Simulation summary

hexagonal Ti₄ZnInO₂ (No. 187), neutral Ti monovacancy (VTi) (site 2 of 2), 32-atom simulation cell
functional: DFT (PBEsol)
average DOS within approximately ±0.4 eV of the Fermi level: 0.622 states/eV per atom

hexagonal BaTaSe₃ (No. 194)
functional: BEEF-vdW
average DOS within approximately ±0.4 eV of the Fermi level: 0.388 states/eV per atom

hexagonal TiCoSi (No. 189), Mn replacing Ti (MnTi), dopant: Mn, 11.1%
functional: DFT (PBEsol)
average DOS within approximately ±0.4 eV of the Fermi level: 0.736 states/eV per atom
spin polarisation of the electronic states near the Fermi level: -2.14 %
total spin moment per cell: 2.458 Bohr magnetons
maximum local spin moment: 2.328 Bohr magnetons

tetragonal Ir₂ZnGa (No. 123), neutral Zn antisite on the Ga site (ZnGa), 32-atom simulation cell
functional: HSE06 hybrid DFT
average DOS within approximately ±0.4 eV of the Fermi level: 0.212 states/eV per atom